formula  symmetry  system  method  remark  result
monoclinic hafnium dioxide  -  In–F defect pair ($\mathrm{In_{Hf}}$–$\mathrm{F_{O}}$), on the O site with 3 Hf neighbours at a mean 2.08 Å, net spin 1 μB at charge +1 and 0 μB at charge 0  HISS  -  ΔQ (+1/0) 3.40 amu^½ Å; largest atomic displacement between the +1 and 0 charge states 0.17 Å
4H-SiC  P63mc  Mg on Si's site next to interstitial F, on the quasi-cubic site of Si, net spin 1 μB at charge 0 and 0 μB at charge -1  HISS  -  ΔQ (0/-1) 2.38 amu^½ Å; largest atomic displacement between the 0 and -1 charge states 0.48 Å
wurtzite GaN  P63mc  Al on Ga's site next to Li on Ga's site, net spin 2 μB at charge 0 and 1 μB at charge -1  HISS  -  ΔQ (0/-1) 1.92 amu^½ Å; largest atomic displacement between the 0 and -1 charge states 0.19 Å
alpha-quartz germanium oxide  -  B dopant on a Ge site ($\mathrm{B_{Ge}}$), net spin 2 μB at charge +1 and 1 μB at charge 0, in a metastable form at charge 0  HISS  the same atoms are lower as another defect  ΔQ (+1/0) 4.72 amu^½ Å; largest atomic displacement between the +1 and 0 charge states 0.51 Å
low quartz (silicon dioxide)  -  Ag dopant on a Si site ($\mathrm{Ag_{Si}}$), net spin 2 μB at charge +1 and 1 μB at charge 0  HSE06  the same atoms are lower as another defect  ΔQ (+1/0) 3.72 amu^½ Å; largest atomic displacement between the +1 and 0 charge states 0.27 Å
cubic yttrium(III) oxide  -  Ti dopant on an Y site ($\mathrm{Ti_{Y}}$), on the Y site with 6 O neighbours at a mean 2.28 Å, net spin 1 μB at charge +2 and 0 μB at charge +1, in a metastable form at charge +1  HSE06  -  ΔQ (+2/+1) 3.59 amu^½ Å; largest atomic displacement between the +2 and +1 charge states 0.48 Å
C vacancy near the SiO$_{2}$ interface on both polar faces of 4H-SiC (model 3)  -  0.7 Å into the 4H-SiC from interface 2, the C face, (000-1), of 4H-SiC against SiO2, at a site bonded to 4 Si  HSE06  one site in one model; one charge is only metastable; the defect moves or rebonds away from this site; includes a wider rearrangement of the stack; this method missed its lab check; includes rebonding  ΔQ (0/-2) 18.8 amu^½ Å
cubic indium sesquioxide  -  vacancy–Mo defect pair ($\mathrm{v_{In}}$–$\mathrm{Mo_{In}}$), on the In site with 6 O neighbours at a mean 2.18 Å and the In site with 6 O neighbours at a mean 2.19 Å, net spin 1 μB at charge +1 and 0 μB at charge 0  DD-r2SCAN  one charge is never the lowest (negative U)  ΔQ (+1/0) 3.01 amu^½ Å; largest atomic displacement between the +1 and 0 charge states 0.17 Å
anatase titania  I4$_{1}$/amd, tetragonal  Co dopant on a Ti site ($\mathrm{Co_{Ti}}$), net spin 1 μB at charge 0 and 2 μB at charge -1, in a metastable form at charge -1  r2SCAN  the same atoms are lower as another defect; a lower electronic state was found  ΔQ (0/-1) 1.38 amu^½ Å; largest atomic displacement between the 0 and -1 charge states 0.13 Å
ordered Hf$_{0.5}$Zr$_{0.5}$O$_{2}$  Pc, monoclinic  Au dopant on a Hf site ($\mathrm{Au_{Hf}}$), net spin 0 μB at charge -3 and 1 μB at charge -4  HISS  it has rearranged away from the named sites; one charge is never the lowest (negative U)  ΔQ (-3/-4) 6.33 amu^½ Å; largest atomic displacement between the -3 and -4 charge states 0.58 Å
carbon  Fd$\bar{3}$m, cubic  substitutional Sc ($\mathrm{Sc_{C}}$), net spin 1 μB at charge 0 and 0 μB at charge -1  HISS  -  ΔQ (0/-1) 2.50 amu^½ Å; largest atomic displacement between the 0 and -1 charge states 0.33 Å
diamond cubic elemental silicon  Fd$\bar{3}$m, cubic  Cl–As defect pair ($\mathrm{Cl_{i}}$–$\mathrm{As_{Si}}$), net spin 1 μB at charge +1 and 0 μB at charge 0, in a metastable form at charge 0  DD-r2SCAN  one charge is never the lowest (negative U)  ΔQ (+1/0) 7.41 amu^½ Å; largest atomic displacement between the +1 and 0 charge states 1.06 Å